{"formula": "HfZrO4", "sg": "Pc", "case": "Si on Hf's site next to a vacancy of O, polar orthorhombic phase, Hf and Zr in alternate (001) planes, charge -1, at a 3-fold site of O, C1 symmetry", "xc": "DFT (r2SCAN)", "mean Si–O distance (defect Si to 2 O neighbours) [Å]": 1.723, "total spin moment m_spin [μ_B]": 1}
{"formula": "m-zirconium dioxide", "case": "O-site Cl neighboring Zr-site Si, defect charge +1, O site with CN = 3, C1 point symmetry", "xc": "HSE06 at r2SCAN's lattice", "mean Si–O distance (defect Si to 2 O neighbours) [Å]": 1.739}